LAK on r²SCAN geometries gives an O atom (bonded to 2 In and 2 Zn; 3.57 Å from the defect) at interstitial H (charge +1; as a hydroxyl; nearest metals In at 2.5 Å, In at 2.7 Å, In at 2.7 Å, In at 2.7 Å and Zn at 2.7 Å) in amorphous In-Ga-Zn oxide (In:Ga:Zn = 2:2:1) (remark: such values missed their lab check; a learned potential made the glass; includes a lasting rearrangement of the glass) a ¹⁷O quadrupole coupling C_Q (eQV_zz/h) of 2.59 MHz. RPBE//rev-vdW-DF2 predicts that Ru(CH<sub>2</sub>CHCH<sub>2</sub>)* + O* -> Ru(CH<sub>2</sub>CCH<sub>2</sub>)* + OH* on Ru (0001) (remark: this method puts whole depositions too far uphill) has a reaction energy relative to isolated adsorbed species, without coadsorbate interactions of 1.16 eV. ωB97M-V//ωB97X-D3(BJ) gives the gas-phase ion-pair formation e⁻ + WCp2H2 → WCpH2⁺ + Cp⁻ + e⁻ (remark: not checked against measurements) a thermochemical threshold E<sub>th</sub>(0 K) of 10.45 eV. HSE06-D3(BJ)//r²SCAN+rVV10 predicts that the reaction O-[C4H12NSi]* + Zr(NMe2)4 → O-Zr(NMe2)3* + [C4H12NSi]NMe2* (Zr(NMe2)4 = tetrakis(dimethylamido)zirconium) at a full inhibitor layer of bis(dimethylamino)dimethylsilane (bound by SiMe2(NMe2)2 + H* → SiC4H12N* + C2H7N; 2.3 per nm²), less one molecule per cell, on hydroxylated (-111) surface of monoclinic ZrO<sub>2</sub>, with 4.5 bridging OH groups per nm² (in-plane cell area 1.33 nm²) (remark: not checked against measurements; an unconfirmed saddle) has an apparent barrier (transition state vs. separated reactants) of 1.97 eV and a barrier height measured from the adsorbed state of 4.16 eV. transition-state theory on optB88-vdW//r²SCAN+rVV10 gives the reaction H2 → H* + H* on bare C54-TiSi2(001) (1.57 nm² cell, gas at 10 Pa) (remark: r2SCAN+rVV10 missed its lab check on barriers; the slab has a lower form) an Arrhenius activation energy of the reaction from the adsorbed state at 250 °C of 0.34 eV, a log10 of the first-order rate constant for reaction of the adsorbed species, in s⁻¹, at 250 °C of 9.2, a common logarithm of the rate coefficient for the reverse process (per second) at 250 °C of 9.1 and a base-10 logarithm of the reactive sticking coefficient, 250 °C of -2.9. PBE0-D3(BJ) on r²SCAN+rVV10 geometries predicts that the reaction Si-O + NH3 → Si-NH2 + H-O of one molecule with one Si-O bond in amorphous phosphosilicate with a 1:8 phosphorus-to-silicon atom ratio (represented by Si<sub>32</sub>P<sub>4</sub>O<sub>74</sub>) (scission of a representative 1.62 Å bond, with 4 O around the attacked silicon and 2 Si subtending 131° at the leaving oxygen) (remark: the same calculation in r2SCAN+rVV10 missed its lab check on reaction energies; the glass is a bond-switching model) has a product-state energy with the free molecule plus empty glass as the zero of energy (negative = more stable) of 0.96 eV. transition-state theory on optB88-vdW//r²SCAN+rVV10 (no better than guessing on published processes) gives the initial uptake of Mo(C6H6)2 after the inhibitor bis(dimethylamino)dimethylsilane (100 Pa; a layer with a one-molecule gap in each cell wherever it stays) on bare Mo(110) vs. amorphous Si<sub>3</sub>N<sub>4</sub> (4.3 nm⁻² NH<sub>2</sub>, 4.3 nm⁻² NH) (10 Pa precursor partial pressure) (remark: r2SCAN+rVV10 missed its lab check on sticking probabilities; first steps on ideal surfaces, not a film's selectivity; one patch of a glass that a learned potential made; the limits are for a further step that takes 1 s or no time; the slab has a lower form; this approach missed its lab check on selectivity; uptake on Mo(110) may be too high; uptake on Si3N4 may be too low) a lower limit of log10 of the uptake-rate ratio Mo(110)/Si<sub>3</sub>N<sub>4</sub> at 150 °C of 15.0, a lower limit of log10 of the uptake-rate ratio Mo(110)/Si<sub>3</sub>N<sub>4</sub> at 250 °C of 13.1, a lower limit of log10 of the uptake-rate ratio Mo(110)/Si<sub>3</sub>N<sub>4</sub> at 350 °C of 11.8, an upper limit of log10(R_Mo(110)/R_Si<sub>3</sub>N<sub>4</sub>) for uptake at 150 °C of 17.5, an upper limit of log10(R_Mo(110)/R_Si<sub>3</sub>N<sub>4</sub>) for uptake at 250 °C of 15.0 and an upper limit of log10(R_Mo(110)/R_Si<sub>3</sub>N<sub>4</sub>) for uptake at 350 °C of 13.3. ωB97M-V//ωB97X-D3(BJ) predicts that the gas-phase ion-pair formation e⁻ + ZrCl3(OMe) → ZrCl3⁻ + OCH3⁺ (rearranged) + e⁻ (remark: not checked against measurements; a ground state's spin is unsure) has a thermochemical threshold E<sub>th</sub>(0 K) of 10.69 eV. rev-vdW-DF2//r²SCAN+rVV10 gives the reaction MoCl5 → MoCl4* + Cl* at a full inhibitor layer of trimethoxy(phenyl)silane (bound by SiPh(OMe)3 → SiC9H13O3* + ½ H2; 1.3 per nm²) on bare molybdenum(110) (in-plane cell area 1.54 nm²) (remark: not checked against measurements; other bonds change too) a reaction energy to the adsorbed products, relative to the separated reactants of -5.89 eV. DFT-r2SCAN predicts that a Ga atom (bonded to 4 O; 3.12 Å from the defect) at an O vacancy holding one H (charge +1; as H on metal; the missing O was bonded to 2 In and 1 Zn; nearest metals Zn at 2.1 Å, In at 2.1 Å, In at 2.1 Å, Ga at 3.0 Å and Zn at 3.5 Å) in amorphous phase of InGaZnO<sub>4</sub> (3 K/ps quench) (remark: not checked against measurements; a learned potential made the glass; without the cell's charged background, about 0.2 eV higher per unit of positive charge; with the core hole its sign may differ) has an initial-state contribution to the Ga 1s binding energy shift from the average over Ga atoms in the defect-free film of 0.42 eV and an initial-state Ga 1s core-level shift (CLS) from the same atom's binding energy in the pristine structure of 0.42 eV. one-shot HSE06 on r²SCAN+rVV10 orbitals and geometries predicts that a substrate-free Hf<sub>0.5</sub>Zr<sub>0.5</sub>O<sub>2</sub> film 8 cation layers thick, cut parallel to the (-101) plane of the monoclinic P21/c crystal (Hf/Zr in alternate layers, double-sided adsorption, 4 H<sub>2</sub>O per side, cell area 35 Å²) (remark: this method missed its lab check; some molecules are loosely bound and turn easily; sensitive to the arrangement of H; the k-mesh can miss a band edge) has an E<sub>vac</sub> − E<sub>VBM</sub>(bulk) averaged over both surfaces of 7.68 eV. r²SCAN ΔSCF on r²SCAN+rVV10 geometries gives a surface Ru atom (bonded to 6 Al and 4 Ru, and to I of the adsorbate; 0.1 Å above the adsorbate-free surface's top heavy atom; one of 2 alike) beside reacted HI (split into I (on Ru) and H (on Ru)) on pristine RuAl (110) facet (coverage 1.00 × 10¹⁴ cm⁻²) (remark: its lab check passed, but had no case like this; other products may be lower) a XPS chemical shift of Ru 3d5/2 from the substrate component of 0.04 eV, an initial-state contribution to the substrate-referenced ruthenium 3d5/2 binding-energy shift of 0.15 eV and a final-state contribution to the Ru 3d5/2 core-level shift relative to the substrate peak of -0.11 eV. ωB97M-V//ωB97X-D3(BJ) gives the gas-phase ion-pair formation e⁻ + Ge(NMe2)4 → Ge(NMe2)3⁺ + NMe2⁻ + e⁻ (remark: not checked against measurements) a thermochemical threshold E<sub>th</sub>(0 K) of 8.27 eV. DFT-HSE06 gives Au-for-S substitution in a freestanding 2H-phase WS<sub>2</sub> monolayer (remark: a lower bound, as the guest's own compounds aren't counted; not checked against measurements) a ΔE<sub>f</sub>, neutral charge state, W-rich, Au supplied by fcc Au of 2.43 eV and a ΔE<sub>f</sub>, neutral charge state, S-rich, Au supplied by fcc Au of 3.80 eV. PBEsol at r²SCAN's lattice predicts that Mg on Hf's site in monoclinic HfO2 (space group P21/c) (charge 0, C1 symmetry, local vibrational mode: the only one, mainly a stretch of O-O) (remark: its lab check passed, but had no case like this; may lie within the host's longitudinal optical band) has a ν<sub>harm</sub> of 854 cm^-1. PBE0-D3(BJ)//ωB97X-D3(BJ) predicts that the reaction SiH<sub>3</sub>(NC<sub>4</sub>H<sub>8</sub>)(g) + e⁻ → SiH<sub>3</sub>⁻(g) + NC<sub>4</sub>H<sub>8</sub>(g) (ligand: pyrrolidino) (remark: not checked against measurements) has a thermochemical threshold E<sub>th</sub>(0 K) of 2.24 eV. rev-vdW-DF2 predicts that the reaction Ti(N(CH3)2)3(Cp)* → Ti(N(CH3)2)3* + (Cp)* on Al-terminated γ-TiAl(110) (remark: this method puts whole depositions too far uphill) has a reaction energy relative to isolated adsorbed species, without coadsorbate interactions of -0.98 eV. harmonic transition-state theory on optB88-vdW//rev-vdW-DF2 predicts that CH<sub>2</sub>CC* dissociation to CHCC* + H* at the (0001) surface of cobalt (remark: the same calculation in rev-vdW-DF2 missed its lab check on barriers) has a log10(k<sub>1</sub>/s⁻¹), forward step, T = 200 °C of 4.5, a log10(k<sub>1</sub>/s⁻¹), forward step, T = 300 °C of 5.9, a log10(k<sub>1</sub>/s⁻¹), forward step, T = 400 °C of 7.0 and a log₁₀(k_−1/s⁻¹), reverse step, per site with θ = 1 for each reacting adsorbate, T = 300 °C of 6.9. DFT-HSE06 predicts that a substitutional boron impurity at the cadmium site in wurtzite CdSe (space group #186) has a nearest-neighbour distance d<sub>NN</sub> of B (neighbour: Se), charge +1 of 2.12 angstrom and a displacement of B from the lattice site in charge state +1 of 0.01 angstrom. r²SCAN+rVV10 predicts that Hf(OEt)4 adsorbed on dried amorphous SiO2, with strained, exposed Si and 1.4 free OH per nm² (0.34 intact molecules per nm²) (remark: one small patch, and a learned potential made the glass; the surface is metastable, as it has a lower form; at best metastable, as a reacted form is lower in r2SCAN+rVV10) has a surface deformation energy of 2.37 eV, an E<sub>def</sub>(adsorbate) of 1.23 eV, an interaction energy of the deformed adsorbate and surface of -6.99 eV and a non-local van der Waals contribution to the adsorption energy of -0.67 eV. DFT (LDA) predicts that Al-substituted Pbca Hf<sub>0.5</sub>Zr<sub>0.5</sub>O<sub>2</sub> (antipolar orthorhombic), Al/(all cations) = 6.25%, compensating O vacancy site fraction = 1.56% (epitaxial constraint: polar phase (111), biaxial strain 0%, orientation of lowest energy for this phase, 1 SQS, Hf<sub>15</sub>Zr<sub>15</sub>Al<sub>2</sub>O<sub>63</sub>) (remark: not checked against measurements) has a pseudocubic lattice parameter, shortest axis of 4.947 angstrom, an intermediate pseudo-cubic cell parameter of 5.008 angstrom and a longest cell edge in the pseudocubic setting of 5.169 angstrom. HSE06-D3(BJ)//r²SCAN+rVV10 gives the ligand transfer F* + Si(CH3)4 → CH3* + SiF(CH3)3, which hands CH3 to a top La atom (originally bonded to 9 F) on LaF<sub>3</sub>(0001) facet (1.33 nm² slab cell) (remark: not checked against measurements) an E<sub>ads</sub> before reaction (negative = bound) of -0.60 eV. HSE06 ΔSCF on r²SCAN geometries predicts that an O atom (neighbours Ga at 1.85 Å (which has 4 O), Zn at 2.04 Å (4 O), In at 2.19 Å (6 O)) in amorphous 3:1:2 indium-gallium-zinc oxide (melt-quench model no. 1, without defects) (remark: not checked against measurements; a learned potential made the glass) has an O 1s chemical shift in binding energy, referenced to the average of all O sites in the defect-free film of -0.20 eV. r²SCAN+rVV10 predicts that (0001)-oriented α-Al<sub>2</sub>O<sub>3</sub> with 10.2 HBr/nm² adsorbed on a previously adsorbate-free surface (1.37 nm² slab cell) (remark: a rebuilt layer, which a real surface needn't reach) has a Q<sub>Bader</sub> (mean) of added H bound to 1 O of 0.62 e and an average H–O bond length of added H bonded to 1 O of 0.997 angstrom.